Simulation summary

1. tetragonal Y2ScZn in P4mm: HSE06 electronic density of states near the Fermi level (within about 0.4 eV) 0.899 states/eV per atom
2. MnIr2Al4, (0001) film, thickness ≈ 13 Å, indices referred to the ordered cell, In substituted for the outermost Al: PBEsol+DMFT calculated bandgap energy 0.0 eV
3. monoclinic Ti2NbAl9 in C2/m, Sn_Al (site 2 of 5), substitution level 1/27: SCAN electronic density of states near the Fermi level (within about 0.4 eV) 0.323 states/eV per atom
4. orthorhombic In8PAs3Sb4 in Pmm2, Mg_In (site 8 of 8), substitution level 1/16: r2SCAN (remark: doubtful) substitution energy E_sub 0.1 eV
5. tetragonal ZnAl in P4/mmm, (110) face, 7.9 Å thick film: PBEsol (remark: doubtful) electronic density of states near the Fermi level (within about 0.2 eV) 0.325 states/eV per atom
6. K2Se5 in C2/m: r2SCAN formation energy per atom -0.7 eV atom⁻¹
7. monoclinic Na5Cl4Br in C2/m, (110) face, 3.8 Å thick film: HSE06 E_vac − E_VBM 7.4 eV
8. Rb2Cd2OSeS in P-1: PBEsol average volume per atom 26 Å³/atom